Computed values

Formula	Space group	Case	Method	Result	experiment
SnB2ZrS3O3	P1	at the lattice parameters of PbB2ZrS3O3	GGA-PBEsol	calculated lowest direct bandgap 2.036 eV	-
zinc indium gallium oxide Zn4InGaO7	P63/mmc	[1-100] axis strained uniaxially by +2%	HSE	calculated energy gap 2.7 eV	Zn4InGaO7 (amorphous): optical gap = 2.85 eV (298 K, nominal target composition, film Zn content differs, Tauc plot)
MgYScNi2	I-4m2	-	r²SCAN	DOS within ~0.2 eV of EF 0.781 states/eV per atom	-
calcium tin fluoride CaSnF6	Fm-3m	-	r²SCAN	a-axis length 8.427 angstrom; crystallographic density Dx 3.028 g cm⁻³; mean distance to the closest neighbouring atom 2.003 angstrom	-
Mg2AsP7	P1	+1% biaxial strain in the (001) plane	r2SCAN+D3(BJ)	strain energy Es 1.486 meV per atom; direction-averaged in-plane stress σip (positive for tension) 1.189 GPa	-
Ag2LiAsTeSe3	P1	-	EV93	electron effective mass m* 0.19 mₑ	-
Ba2AlNbO6	P4/mmm	-	MACE-MPA-0 (machine-learned potential)	incompressibility 144 GPa	-
tungsten zirconium telluride WZrTe4	R3m	-	r2SCAN+rVV10	DOS within ~0.2 eV of EF 0.234 states/eV per atom	-